* gas-phase reaction BCl2Br → BClBr + Cl: PBE0-D3(BJ) B-Cl bond length to the leaving ligand in the reactant 1.735 Å, Σ(Wiberg-Mayer bond orders) to the leaving ligand 1.22, relaxed force constant of the cleaved bond, before cleavage 364 N/m, QTAIM charge of the leaving ligand in the reactant -0.69 e, D<sub>e</sub> to unrelaxed fragments 496 kJ/mol
* gas-phase reaction BFCl2 → BFCl + Cl: PBE0-D3(BJ) B-Cl bond length to the leaving ligand in the reactant 1.739 Å, Σ(Wiberg-Mayer bond orders) to the leaving ligand 1.21, relaxed force constant of the cleaved bond, before cleavage 370 N/m, QTAIM charge of the leaving ligand in the reactant -0.70 e, D<sub>e</sub> to unrelaxed fragments 506 kJ/mol